With r2SCAN, we obtain for KFeOHF3 (space group Pnma) a cell volume per atom of 13.1 Å³ per atom.
Calculations on Fe3K2O6 (space group P-1) with r2SCAN+U yield a magnetic moment per atom of 0.36 μ_B/atom.
With PBE+U, we obtain for CoNiO2 (space group Fd-3m) a stabilization energy of the best altermagnetic state over the best non-altermagnetic state of 0.1 meV per magnetic atom, an average altermagnetic (AM) splitting of opposite-spin bands of 0.040 eV and a maximum altermagnetic splitting ΔE_max of 0.21 eV.
Calculations on α-BaZn2As2 (space group Pnma) with r2SCAN+rVV10 yield a formation energy from the elements of -0.85 eV/atom.
Calculations on TcCs2Br6 (space group Fm-3m) with r2SCAN yield a formation energy from the elements of -1.37 eV/atom.
With r2SCAN, we obtain for LuOs2Ge2 (space group I4/mmm) a ρ of 13.38 g/cc, an E_coh of 6.03 eV/atom and a N(EF) of 0.56 per eV per atom.
With PBEsol+DMFT at 600 K with a fixed double counting, paramagnetic, we obtain for Ti2CsTe3 (space group P4/mmm) (double counting: fixed, kelvin: 600) a DMFT gap in the paramagnetic phase of 0.0 eV, a DMFT quasiparticle mass enhancement m*/mb of 3.2, a DMFT electronic specific heat coefficient per formula unit of 86.0 mJ/(mol K²), a largest screened local moment along one axis from paramagnetic DMFT of 1.3 Bohr magnetons and a largest instantaneous local magnetic moment along one axis from DMFT of 1.89 Bohr magnetons.
In experiments on TiMnO3 (pyrophanite, R-3), the density is 4.54 g/cm³. With r2SCAN+U, we obtain for TiMnO3 (space group Pnma) a ρ of 4.83 g/cc and a ΔE vs. competing phases of 51 meV/atom.
Calculations on CrIrO4 (space group P-421m) with PBE yield a cell volume per atom of 10.3 Å³ per atom.
With PBE, we obtain for AuSc3O (space group Pm-3m) a magnetic moment per atom of 0.00 μ_B/atom.
With r2SCAN+rVV10, we obtain for AgCaPO4 (space group P3m1) a formation energy from the elements of -2.33 eV/atom.
With r2SCAN+rVV10, we obtain for Sn3Cs4I2Br10 (space group Cm) a cell volume per atom of 38.2 Å³ per atom.